Calculated properties

PET-OMAD-S (machine-learned potential) predicts that Ru4CSi3 [R3] has a cell volume per atom of 12.3 Å^3/atom. PBE+D3 gives BiSbTe3 [R3m] an enthalpy of formation of -0.20 eV per atom. PET-MAD-S 1.6 (machine-learned potential) predicts that Sn2Mo2N5F5 [Pm] (+2.25% shear strain between [001] and [010]) (remark: doubtful: the cells may differ in a second way, such as a distortion that only some of them made, so their differences needn't come from the stated change) has a strain-induced change in total energy of -35.56 meV per atom and a shear stress component of 0.470 GPa. DFT-PBE predicts that Na2SnWO6 [R-3] (remark: doubtful: it includes the strain energy of another functional's geometry) has an enthalpy of formation of -1.89 eV per atom. DFT-PBE gives HfSiO$_{4}$ [Cmmm, #65] (uniaxial strain ε = -1.5% along [001]) a lowest optical phonon frequency at Γ (imaginary shown as negative) of 151.4 cm^-1. DFT-PBE predicts that GeSiCSn [Cm] (+0.75% biaxial strain in the (100) plane) has an average DOS within approximately ±0.2 eV of the Fermi level of 0.304 states/eV per atom, a strain-induced change in total energy of 0.735 meV per atom and an average in-plane stress (tensile positive) of 0.897 GPa. DFT (r2SCAN) predicts that ordered CdS$_{0.5}$Se$_{0.5}$ [I2$_{1}$2$_{1}$2$_{1}$, #24] (biaxial ε$_{∥}$ = +2%, (001) plane) has a computed band gap E$_{g}$ of 1.12 eV. DFT (r2SCAN) predicts that HfZrTi$_{2}$O$_{8}$ [C2/m, #12] (biaxial ε$_{∥}$ = +0.5%, (100) plane) has a cell volume per atom of 11.6 Å^3/atom.